According to HSE, near-interface N vacancy in Si₃N₄/Si(111) (a-Si₃N₄ side, 2.2 Å from interface 2, site with 3 Si nearest neighbors) (remark: one site in one model; a metastable level; this method missed its lab check; includes rebonding) has an unrelaxed charge transition level (0 → +1, initial-state geometry) with respect to the valence band top of Si of -0.01 eV, a lattice relaxation energy following the vertical 0 → +1 transition of 0.99 eV and a mass-weighted atomic displacement on charge capture or emission, ΔQ (+1/0) of 4.1 amu^½ Å.
According to HSE, a Si vacancy near the SiO₂/Si(110) interface (2.9 Å into Si from interface 1, 4-fold Si-coordinated site) (remark: one site in one model; this method missed its lab check) has an unrelaxed charge transition level (0 → -1, initial-state geometry) with respect to the valence band top of Si of 0.88 eV, a lattice relaxation energy following the vertical 0 → -1 transition of 0.20 eV, an unrelaxed charge transition level (-1 → 0, initial-state geometry) with respect to the valence band top of Si of 0.51 eV, a lattice relaxation energy following the vertical -1 → 0 transition of 0.17 eV and a mass-weighted atomic displacement on charge capture or emission, ΔQ (0/-1) of 2.4 amu^½ Å.
At the HSE level, three-coordinated Si defect (2 × Si, 1 × O neighbors) near the interface of Si(001) with a SiO₂/ZrO₂ stack, SiO₂ next to the Si (distance from interface 1 0.6 Å, within Si, upper (001) face adjoining SiO₂) (remark: one site in one model; this method failed its lab check) shows an unrelaxed charge transition level (+1 → 0, initial-state geometry) with respect to the valence band top of Si of 0.82 eV, a lattice relaxation energy following the vertical +1 → 0 transition of 0.40 eV, an unrelaxed charge transition level (0 → +1, initial-state geometry) with respect to the valence band top of Si of -0.06 eV, a lattice relaxation energy following the vertical 0 → +1 transition of 0.47 eV and a mass-weighted atomic displacement on charge capture or emission, ΔQ (+1/0) of 2.8 amu^½ Å.
At the HSE level, a Si vacancy near the Si₄O₅N₂/Si(001) interface (5.0 Å into Si from interface 2, 4-fold Si-coordinated site) (remark: one site in one model; one charge is only metastable; a nearby site is lower; a lower state of another sort isn't counted; this method missed its lab check; includes rebonding) shows an unrelaxed charge transition level (+1 → 0, initial-state geometry) with respect to the valence band top of Si of 0.43 eV, a lattice relaxation energy following the vertical +1 → 0 transition of 0.63 eV and a mass-weighted atomic displacement on charge capture or emission, ΔQ (+1/0) of 10.5 amu^½ Å.
According to HSE, V_O near an interface of HfO₂/SiO₂/Si(110) (in HfO₂ (amorphous), distance 1.5 Å to the first SiO₂–HfO₂ boundary, interface 2, site with 3-fold hafnium coordination) (remark: one site in one model; this method missed its lab check) has an unrelaxed charge transition level (+1 → 0, initial-state geometry) with respect to the valence band top of Si of 1.70 eV, a lattice relaxation energy following the vertical +1 → 0 transition of 0.90 eV and a mass-weighted atomic displacement on charge capture or emission, ΔQ (+1/0) of 4.3 amu^½ Å.
According to HSE, three-coordinated Si defect (2 × Si, 1 × O neighbors) near the interface of Si(001) with HfO₂ (at a depth of 0.6 Å in Si, measured from interface 2 between its lower (001) face and HfO₂) (remark: one site in one model; this method failed its lab check; includes rebonding) has an unrelaxed charge transition level (+1 → 0, initial-state geometry) with respect to the valence band top of Si of 0.90 eV, a lattice relaxation energy following the vertical +1 → 0 transition of 0.58 eV, an unrelaxed charge transition level (0 → +1, initial-state geometry) with respect to the valence band top of Si of -0.25 eV, a lattice relaxation energy following the vertical 0 → +1 transition of 0.57 eV and a mass-weighted atomic displacement on charge capture or emission, ΔQ (+1/0) of 7.4 amu^½ Å.
At the HSE level, near-interface O vacancy in Al₂O₃/Si(001) (in amorphous Al₂O₃, 5.4 Å from interface 1 (Al₂O₃ on the top Si(001) surface), site bonded to 4 Al) (remark: one site in one model; one charge is only metastable; not converged with the cell's size; a lower structure may be missing; this method missed its lab check; includes rebonding) shows an unrelaxed charge transition level (+1 → +2, initial-state geometry) with respect to the valence band top of Si of 0.00 eV, a lattice relaxation energy following the vertical +1 → +2 transition of 2.16 eV and a mass-weighted atomic displacement on charge capture or emission, ΔQ (+2/+1) of 6.4 amu^½ Å.